Computed values

Calculations on the (110) surface of antiperovskite Sc₃AlC with r2SCAN yield a vacuum work function of 2.5 eV.
Calculations on Sc4GeTe4 in C2/m with Boltzmann equation in r2SCAN+rVV10 yield a fractional contribution of intermode tunnelling to κ_ph at room temperature from the phonon Boltzmann equation in r2SCAN of 2.30 % and a ⟨Γ/ω⟩ (phonon BTE, r2SCAN, 300 K) of 1.02 %.
With r2SCAN, we obtain for the (111) surface of La₂GeAs in Cmcm a vacuum work function of 3.1 eV.
Calculations on Cu₂CdSnSeS₃ in Cm (temperature: 300) with r2SCAN yield a phonon thermal conductivity κ_ph in the direction where it is highest, from the Boltzmann equation with r2SCAN at room temperature of 5.86 W/(m·K), an isotopically pure average lattice thermal conductivity at room temperature (r2SCAN, BTE) of 5.49 W/(m·K), a proportion of heat-carrying phonon scattering due to four-phonon interactions in an r2SCAN BTE calculation at room temperature of 18.4 %, a r2SCAN BTE mean free path Λ_50 at 50% thermal conductivity accumulation at room temperature of 179.1 nm, a lattice thermal conductivity κ_a at room temperature from r2SCAN BTE calculations of 5.85 W/(m·K) and a lattice contribution to the thermal conductivity along b at room temperature (Boltzmann transport, r2SCAN meta-GGA) of 5.60 W/(m·K).
With r2SCAN, we obtain for wurtsalt ZnZrN₂ in P3m1 a computed bandgap of 2.5 eV.
With derived from AMSET without the carriers' screening of phonons (r2SCAN's bands fitted to HSE06's, with spin-orbit coupling), and from the phonons' Boltzmann equation (r2SCAN), we obtain for ternary skutterudite Ge₃Ir₂S₃ a peak p-type ZT at 600 K with the lattice thermal conductivity scaled from 300 K of 0.071.
Calculations on Gd2MoO6 in C2/c with Boltzmann equation in r2SCAN+U (remark: without scattering by spins) yield a r2SCAN+U Boltzmann-transport phonon thermal conductivity anisotropy factor (highest/lowest direction) at room temperature of 1.41, a r2SCAN+U BTE phonon thermal conductivity κ_ph in the direction of poorest heat conduction at room temperature of 2.33 W/(m·K) and an orientation-averaged phonon thermal conductivity at room temperature from r²SCAN+U Boltzmann transport calculations of 2.70 W/(m·K).
Calculations on Ta₂Ga₄C₅ in R3̄m with r2SCAN yield a bulk modulus B of 191 GPa.